Computed values

SCAN predicts that Ni3AlZn2Ga in C2/m has a calculated band gap E$_g$ of 0.00 eV.

PET-OMat-S (machine-learned potential) gives a neutral W vacancy in ordered W$_{0.5}$Mo$_{0.5}$Si$_{0.5}$Ge$_{1.5}$ in Cm, No. 8 (36-atom simulation cell, with respect to the elemental phases) a formation energy of 1.96 eV.

PET-OMAD-S+D3(BJ) (machine-learned potential) gives neutral antisite Se on the S sublattice (site 1 of 4) in ordered SnS$_{1.5}$Se$_{0.25}$Te$_{0.25}$ in Cm, No. 8 (24-atom simulation cell, with respect to the elemental phases) a formation energy of 0.32 eV.

DFT-HSE06 gives Te-site I (site 1 of 3) in ordered W$_{0.5}$Mo$_{0.5}$S$_{0.5}$Te$_{1.5}$ in Cm, No. 8 (1 out of 12) a calculated HOMO-LUMO energy gap ΔE$_{HL}$ of 0.605 eV, a total spin moment per cell of 1 μB and a max. atomic spin moment m$_s$ of 0.727 μB.

DFT-HSE06 predicts that the (110) ordered PbS$_{0.5}$Se$_{0.5}$ surface in I4$_1$/amd, No. 141 (10.6-Å-thick slab) (remark: doubtful: it includes the strain energy of another functional's geometry) has a surface energy γ of 0.44 J/m².

DFT-HSE06 gives Nb$_3$AlC$_2$N$_2$ in P3m1, No. 156 a density of states within about 0.4 eV of the Fermi energy of 0.364 states/eV per atom.

DFT-r2SCAN predicts that Nb-site Mn in NbCoAl in I4mm, No. 107 (1 out of 9) (remark: doubtful: the cells may be in different spin or electronic states, so their differences needn't come from the stated change) has a substitution energy of 0.06 eV.

r²SCAN+SOC gives the (11$\bar{2}$0) CsClF$_6$ surface in R$\bar{3}$, No. 148 (11.8-Å-thick slab) an IP of 8.07 eV.

DFT-r2SCAN predicts that the (10-10) surface of TlNO2 in P3121 (15.9 Å film) has an electron affinity (EA) of 3.65 eV.

rVV10 gives Nb$_2$Cr in I4/mmm, No. 139 a density of states within about 0.4 eV of the Fermi energy of 1.109 states/eV per atom.

DFT (LDA) gives the (100) W$_3$Al$_8$ surface in C2/m, No. 12 (8.9-Å-thick slab) a surface energy γ of 2.52 J/m².

SevenNet-l3i5 (machine-learned potential) gives AuCu4Mg2Zn2 in Imm2 a Voigt–Reuss–Hill shear modulus of 23.07 GPa, a polycrystalline Young's modulus (Hill) of 63.99 GPa, a highest Gamma-point phonon wavenumber of the calculated cell of 304.6 cm-1, a ΔH$_{mix}$ relative to AuCu$_4$Zn$_4$ (I4/mmm) and AuCu$_4$Mg$_4$ (I4/mmm) of -29.87 meV per atom, a ν$_H$ of 0.387 and a longitudinal sound speed in the polycrystalline material of 3.946 km/s.

vdW-DF-cx gives the (010) Y$_2$IrSi$_2$ surface in C2/m, No. 12 (8.3-Å-thick slab) a calculated band gap E$_g$ of 0.00 eV.

r²SCAN+rVV10 predicts that the (100) surface of Pb3SnSe4 in I4/mmm (6.1 Å film) has a calculated band gap E$_g$ of 1.43 eV.

DFT-r2SCAN predicts that neutral antisite As on the In sublattice (site 3 of 4) in In$_4$Al$_2$P$_3$As$_3$ in Pmm2, No. 25 (24-atom simulation cell) has a calculated largest energy gap near the Fermi level of 0.468 eV and a calculated HOMO-LUMO energy gap ΔE$_{HL}$ of 0.468 eV.

PET-MAD-S 1.6 (machine-learned potential) predicts that ScPt$_2$Zn$_2$Ga$_2$ in R$\bar{3}$m, No. 166 (remark: without LO-TO splitting) has a highest Γ-point phonon frequency of 262 cm-1.